DFT results

compound	space group	system	method	remark	result
β-elemental tin	I4_1/amd	(100) surface, 8.9 Å film	GGA-PBE	-	density of states within about 0.4 eV of the Fermi energy 0.597 states/eV per atom
cubic CoNi3Si8	Pm-3m	As-for-Si substitution, 12.5% As	GGA-PBEsol	-	density of states within about 0.4 eV of the Fermi energy 0.280 states/eV per atom
trigonal SnGe2	P-3m1	Al-for-Sn substitution, 1 in 8	GGA-PBE	doubtful	density of states within about 0.4 eV of the Fermi energy 0.142 states/eV per atom
Si5C2Ge3	Cm	Sn substituting for Ge (site 2 of 3), 1 in 9	GFN1-xTB (tight binding)	-	density of states within about 0.4 eV of the Fermi energy 0.077 states/eV per atom
tetragonal ordered In0.5Ga0.5N	P4/mmm	-	GGA-PBEsol	doubtful	density of states within about 0.4 eV of the Fermi energy 0.091 states/eV per atom
cubic ordered Sn0.5Ge0.5	F-43m	neutral Ge-site vacancy, 32-atom cell	r²SCAN	-	density of states within about 0.4 eV of the Fermi energy 0.228 states/eV per atom
WMo3N4	P-6m2	O substituting for N (next to 3 Mo and 3 W), 1 in 16	GGA-PBEsol	-	density of states within about 0.4 eV of the Fermi energy 0.423 states/eV per atom
tetragonal aluminium (Al)	I4/mmm	-	GGA-PBEsol	-	density of states within about 0.4 eV of the Fermi energy 0.395 states/eV per atom
HfZrCN	R3m	-	revPBE	-	density of states within about 0.4 eV of the Fermi energy 0.238 states/eV per atom
hexagonal WAl5	P6_322	-	revTPSS	-	density of states within about 0.4 eV of the Fermi energy 0.187 states/eV per atom
monoclinic ordered Hf0.75Ti0.25C	C2/m	neutral Hf-site vacancy (site 1 of 2), 32-atom cell	r²SCAN	-	density of states within about 0.4 eV of the Fermi energy 0.258 states/eV per atom
tetragonal InLiO	P4/mmm	-	revTPSS	-	density of states within about 0.4 eV of the Fermi energy 0.151 states/eV per atom
orthorhombic Hf2ZrTaO8	Amm2	-	GGA-PBE	doubtful	density of states within about 0.4 eV of the Fermi energy 0.324 states/eV per atom
monoclinic ordered WGe0.4Si1.6	C2/m	-	GGA-PBE	-	density of states within about 0.4 eV of the Fermi energy 0.169 states/eV per atom
C14 Laves phase TiFe2	P63/mmc	Mn substituting for Ti, 25% Mn	SCAN	doubtful	density of states within about 0.4 eV of the Fermi energy 0.566 states/eV per atom; spin polarisation near the Fermi level -11.13 %; total magnetic moment per cell 18.27 Bohr magnetons; maximum spin magnetic moment on a single atom 3.617 Bohr magnetons
trigonal SnGe4Si	P3m1	In-for-Sn substitution, 1 in 4	GGA-PBE	-	density of states within about 0.4 eV of the Fermi energy 0.100 states/eV per atom